PW6B95-D3(BJ)//ωB97X-D3(BJ) predicts that the gas-phase insertion ScCp2Cl + SiF2 → Sc(SiClF2)Cp2 (remark: the same calculation in ωB97M-V missed its lab check on transition metals' reaction enthalpies; the bond is only partly broken in the product) has an enthalpy change of the reaction at 298 K of -100.1 kJ mol⁻¹.
r2SCAN-D4//ωB97X-D3(BJ) predicts that the gas-phase protolysis InClI2 + HI → InI3 + HCl has an enthalpy change of the reaction at 298 K of -27.3 kJ mol⁻¹.
PW6B95-D3(BJ)//ωB97X-D3(BJ) predicts that Cu(iPr-amd) + NH2 → Cu(CH3CH(CH2)NC(CH3)NCH(CH3)CH3) + NH3 in the gas phase (iPr-amd: N,N'-diisopropylacetamidinate) (remark: the same calculation in ωB97M-V missed its lab check on transition metals' reaction enthalpies) has an enthalpy change of the reaction at 298 K of -59.4 kJ mol⁻¹.
PBE0-D3(BJ)//ωB97X-D3(BJ) gives the gas-phase abstraction Ir(acac)(cod) + CH3 → Ir(CH3C(O)CHC(CH2)O)(cod) + CH4 (acac: acetylacetonate, cod: 1,5-cyclooctadiene) (remark: the same calculation in ωB97M-V missed its lab check on transition metals' reaction enthalpies) an enthalpy change of the reaction at 298 K of -48.2 kJ mol⁻¹.
ωB97M-V//ωB97X-D3(BJ) predicts that the gas-phase protolysis Cu(hfac)(cod) + HI → Cu(cod)I + Hhfac (Hhfac: hexafluoroacetylacetone (enol), cod: 1,5-cyclooctadiene, hfac: hexafluoroacetylacetonate) (remark: this method missed its lab check on transition metals' reaction enthalpies) has an enthalpy change of the reaction at 298 K of -11.3 kJ mol⁻¹, a reaction Gibbs energy Δ_rG at 100 °C and 1 bar of -30.6 kJ mol⁻¹, a reaction Gibbs energy Δ_rG at 200 °C and 1 bar of -35.9 kJ mol⁻¹, a reaction Gibbs energy Δ_rG at 300 °C and 1 bar of -41.1 kJ mol⁻¹ and a reaction Gibbs energy Δ_rG at 400 °C and 1 bar of -46.1 kJ mol⁻¹.
r2SCAN-D4//ωB97X-D3(BJ) predicts that the gas-phase abstraction by CH3 from the nickel aminoalkoxide Ni(dmap)2, yielding Ni(CH3N(CH3)CH2CH(CH2)O)(dmap) and CH4 (dmap: 1-dimethylamino-2-propoxide) (remark: the same calculation in ωB97M-V missed its lab check on transition metals' reaction enthalpies) has an enthalpy change of the reaction at 298 K of -12.7 kJ mol⁻¹.
PW6B95-D3(BJ)//ωB97X-D3(BJ) (ωB97X-V for some structures) predicts that the gas-phase abstraction by CH3 from the nickel aminoalkoxide Ni(dmap)2, yielding Ni(CH3N(CH3)CHCH(CH3)O)(dmap) and CH4 (dmap: 1-dimethylamino-2-propoxide) (remark: the same calculation in ωB97M-V missed its lab check on transition metals' reaction enthalpies; spin-contaminated) has an enthalpy change of the reaction at 298 K of -67.0 kJ mol⁻¹.
PW6B95-D3(BJ)//ωB97X-D3(BJ) predicts that the gas-phase ligand exchange Ti(N(CH3)2)2Cl2 + Zn(C2H5)2 → Ti(N(CH3)2)2(C2H5)Cl + Zn(C2H5)Cl (remark: not checked against measurements) has an enthalpy change of the reaction at 298 K of 25.6 kJ mol⁻¹.
ωB97M-V//ωB97X-D3(BJ) predicts that Ti(NH2)2Cl2 + NH3 → Ti(NH2)3Cl + HCl (gas-phase protonolysis) (remark: this method missed its lab check on transition metals' reaction enthalpies) has an enthalpy change of the reaction at 298 K of 75.5 kJ mol⁻¹, a reaction Gibbs energy Δ_rG at 100 °C and 1 bar of 79.0 kJ mol⁻¹, a reaction Gibbs energy Δ_rG at 200 °C and 1 bar of 79.5 kJ mol⁻¹, a reaction Gibbs energy Δ_rG at 300 °C and 1 bar of 79.6 kJ mol⁻¹ and a reaction Gibbs energy Δ_rG at 400 °C and 1 bar of 79.5 kJ mol⁻¹.
CCSD(T)//ωB97X-D3(BJ) gives the RhF5 + GeH3F abstraction channel of the gas-phase RhF6 + GeH3 reaction (remark: the same calculation in ωB97M-V missed its lab check on transition metals' reaction enthalpies) an enthalpy change of the reaction at 298 K of -362.8 kJ mol⁻¹.
PW6B95-D3(BJ)//ωB97X-D3(BJ) predicts that Al(CH3)3 + PH3 → Al(CH3)2(PH2) + CH4 (gas-phase protonolysis) has an enthalpy change of the reaction at 298 K of -54.0 kJ mol⁻¹.
r2SCAN-D4//ωB97X-D3(BJ) predicts that AlH(CH3)Cl + HCl → AlHCl2 + CH4 (gas-phase protonolysis) has an enthalpy change of the reaction at 298 K of -157.4 kJ mol⁻¹.
PW6B95-D3(BJ)//ωB97X-D3(BJ) gives the gas-phase reaction MoH2Cp2 + SiH(NH2)3 → MoH3Cp + Si(NH2)3(cyclo[CHCHCHCHCH]) (second reactant: a molecular model of a hydride on nitride; surface modeled: silicon nitride) (remark: not checked against measurements) an enthalpy change of the reaction at 298 K of 321.5 kJ mol⁻¹.
r2SCAN-D4//ωB97X-D3(BJ) predicts that the gas-phase oxidative addition Rh(acac)(cod) + N2H4 → Rh(acac)(NH2)2(cod) (acac: acetylacetonate, cod: 1,5-cyclooctadiene) (remark: the same calculation in ωB97M-V missed its lab check on transition metals' reaction enthalpies) has an enthalpy change of the reaction at 298 K of -4.2 kJ mol⁻¹.
ωB97M-V//ωB97X-D3(BJ) predicts that gas-phase protolytic ligand exchange between In(CH3)3 and HN(CH3)2 forming In(N(CH3)2)(CH3)2 and CH4 has an enthalpy change of the reaction at 298 K of -45.5 kJ mol⁻¹, a reaction Gibbs energy Δ_rG at 100 °C and 1 bar of -29.0 kJ mol⁻¹, a reaction Gibbs energy Δ_rG at 200 °C and 1 bar of -24.6 kJ mol⁻¹, a reaction Gibbs energy Δ_rG at 300 °C and 1 bar of -20.2 kJ mol⁻¹ and a reaction Gibbs energy Δ_rG at 400 °C and 1 bar of -15.7 kJ mol⁻¹.
PW6B95-D3(BJ)//ωB97X-D3(BJ) gives the gas-phase abstraction SiCl(CH3)3 + CH3 → Si(CH3)3 + CH3Cl an enthalpy change of the reaction at 298 K of 135.3 kJ mol⁻¹.